Computed values

InGaZnO4 in R3m, Fe substituting for In, 1 in 4; AM05 (remark: doubtful: it includes the strain energy of another functional's geometry); substitution energy 1.66 eV
cubic IrSn₂ in #225, Pd replacing Sn, site fraction 1/16; GGA-PBEsol; substitution energy 0.66 eV
monoclinic aluminium niobate, Ta replacing Nb, site fraction 1/6; r²SCAN; substitution energy -0.51 eV
Bi3Te2S in P-3m1, Si substituting for Bi (next to 3 Bi), 1 in 18; DFT-LDA (remark: doubtful: it includes the strain energy of another functional's geometry); substitution energy 1.21 eV
L10 VIr in P4/mmm, Sb substituting for Ir, 1 in 16; r²SCAN; substitution energy 0.96 eV
hexagonal V₃S₄ (trivanadium tetrasulfide) in #176, Sn replacing vanadium, site fraction 1/12; r²SCAN; substitution energy 3.86 eV
GeSi7 in R3m, Sb substituting for Si (site 12 of 14), 1 in 42; DFT-LDA (remark: doubtful: it includes the strain energy of another functional's geometry); substitution energy 1.02 eV
Ta2Mo3C2N3 in P3m1, Cr substituting for Mo (site 1 of 3), 1 in 12; HSE; substitution energy 1.67 eV
Mo4S5Se2Te, Sb substituting for Se (site 2 of 2) in a sheet, 1 in 8; HSE; substitution energy 2.12 eV
YMnCrSi2 in I-4m2, Cu substituting for Mn, 1 in 5; HSE; substitution energy 0.21 eV
Ta4NbV3C8 in Pmm2, Ge substituting for C (site 4 of 6), 1 in 16; SevenNet-l3i5 (machine-learned potential); substitution energy 3.16 eV
trigonal Ti₃SiCN in #164, O replacing C, site fraction 1/8; HSE (remark: doubtful: it includes the strain energy of another functional's geometry); substitution energy -3.06 eV
triclinic Ti₂Sn₃SSe₉ in #1, Bi replacing Se (site 6 of 9), site fraction 1/18; DFT-LDA (remark: doubtful: it includes the strain energy of another functional's geometry); substitution energy 0.44 eV
PdAu2Cu4Sn5 in P3m1, Ni substituting for Cu (site 1 of 4), 1 in 12; r²SCAN (remark: doubtful); substitution energy -0.51 eV
orthorhombic Y₅Ge₃ in #69, As replacing Ge (9-fold site), site fraction 1/12; r2SCAN+rVV10; substitution energy -0.93 eV
orthorhombic MgZr₂In₅ in #55, Cd replacing In (site 2 of 3), site fraction 1/20; PET-OMat-S (machine-learned potential); substitution energy -0.11 eV
hexagonal Ti₂Sn in #194, Nb replacing Ti (14-fold site), site fraction 1/24; r2SCAN+SOC (remark: doubtful: it includes the strain energy of another functional's geometry); substitution energy 0.12 eV
tetragonal CdZn₃S₂Te₂ in #115, Cl replacing S, site fraction 1/8; HSE (remark: doubtful: it includes the strain energy of another functional's geometry); substitution energy 1.50 eV
orthorhombic Ga₅Al₂As₇ in #44, Ge replacing Ga (site 3 of 3), site fraction 1/10; PET-OMat-S (machine-learned potential); substitution energy 1.04 eV
Ac2O3 in P-3m1, N substituting for O (6-fold site), 1 in 27; GGA-PBEsol; substitution energy 5.34 eV
orthorhombic Zr₃GaN in #63, H replacing N, site fraction 1/6; HSE; substitution energy 3.80 eV
Hf2GaC in R3m, Si substituting for Ga, 1 in 7; PET-MAD-S 1.6 (machine-learned potential); substitution energy -0.06 eV
rhombohedral Li₂MgMnF₆ in #146, Pt replacing Li (site 1 of 2), site fraction 1/8; WC (remark: doubtful: it includes the strain energy of another functional's geometry); substitution energy 8.49 eV
β-digallium triselenide, Nb replacing Ga (site 2 of 2), site fraction 1/12; r²SCAN; substitution energy 0.98 eV
orthorhombic Sc₆Cu₅Zn in #65, W replacing Sc (next to 7 Cu, 6 Sc and 1 Zn), site fraction 1/18; r²SCAN; substitution energy 2.40 eV
cubic TiCu₂Al in #225, Mg replacing Al, site fraction 1/8; GGA-PBEsol; substitution energy 0.89 eV
hexagonal WC in P-6m2, Lu substituting for W, 1 in 18; GGA-PBEsol; substitution energy 2.90 eV
In4SnSe8 in R3m, Br substituting for Se (next to 3 In), 1 in 16; GGA-PBEsol; substitution energy -0.90 eV
triclinic Zr₄N₃ in #2, Mo replacing Zr (5-fold site), site fraction 1/16; GGA-PBEsol; substitution energy 2.95 eV
monoclinic BaSrTiSe₄ in #11, Al replacing Ti, site fraction 1/4; BLYP (remark: doubtful: it includes the strain energy of another functional's geometry); substitution energy 1.61 eV
Ta4NbMo2C7 in Cm, Mn substituting for Mo (site 1 of 2), 1 in 6; GGA-PBEsol; substitution energy 0.74 eV
monoclinic RbKFe₂Se₄ in #5, Ni replacing Fe (site 2 of 2), site fraction 1/8; PET-OMat-S (machine-learned potential); substitution energy 0.14 eV